Simulation summary

At the r²SCAN level, the cubic MgZrPt2(110) surface (Fm-3m, No. 225) (outermost layer MgZrPt2, subsurface MgZrPt2) shows an outward shift δz of outer Mg atoms with respect to mid-slab of 0.14 Å, an outward shift δz of outer Zr atoms with respect to mid-slab of -0.09 Å and an outward shift δz of outer Pt atoms with respect to mid-slab of -0.19 Å.
According to r²SCAN+rVV10 with HSE06 band edges, an As(Al) center in tetragonal ordered AlSb0.5As0.5 (I-42d, No. 122) (growth conditions most conducive to defect formation) has an E_form at the VBM (q = +2) of 1.27 eV, an E_form at the VBM (q = +1) of 1.55 eV, an E_form at the VBM (q = 0) of 2.30 eV, an E_form at the VBM (q = -1) of 4.18 eV and an E_form at the VBM (q = -2) of 5.96 eV.
According to r²SCAN+rVV10, monoclinic CoCrTe4 (P2/m, No. 10) has a N(E_F) including spin-orbit coupling of 0.50 per eV per atom.
At the r²SCAN level, tetragonal distrontium rhodate (I4/mmm, No. 139) shows a net spin moment of 0.16 μB per atom.
At the r²SCAN level, the tetragonal yttrium palladium borocarbide(101) surface (I4/mmm, No. 139) (outermost layer half a layer of Y, subsurface Pd) shows an outward shift δz of outer Y atoms with respect to mid-slab of -0.42 Å.
According to r²SCAN, a neutral Vac(Si) center in tetragonal Hf5Si4 (P4_12_12, No. 92) (Wyckoff position 8b (0.15, 0.8, 0.93), in the Si-rich limit) has an unrelaxed formation energy E_f of 3.60 eV.
At the r²SCAN level, the (Vac(C) + Vac(C)) complex in cubic carbon (Fd-3m, No. 227) shows an association energy for (Vac(C)–Vac(C))^{+2} formed from Vac(C)^{+1} + Vac(C)^{+1} (positive if bound) of 3.17 eV, an association energy for (Vac(C)–Vac(C))^{+1} formed from Vac(C)^{0} + Vac(C)^{+1} (positive if bound) of 3.72 eV, an association energy for (Vac(C)–Vac(C))^{0} formed from Vac(C)^{0} + Vac(C)^{0} (positive if bound) of 3.46 eV, an association energy for (Vac(C)–Vac(C))^{-1} formed from Vac(C)^{-1} + Vac(C)^{0} (positive if bound) of 3.43 eV and an association energy for (Vac(C)–Vac(C))^{-2} formed from Vac(C)^{-1} + Vac(C)^{-1} (positive if bound) of 2.63 eV.
At the r²SCAN+rVV10 level, a neutral Vac(Ta) center in monoclinic Ta4Ni3S16 (C2/m, No. 12) (4i site at (0.28, 0, 0.41), Ta-rich conditions) (remark: Another defect let the crystal relax to a form that is 6 meV per atom lower, so the crystal may be unstable, though in a metal so small a gain may come from the sampling of k-points) shows a defect formation energy of 5.05 eV.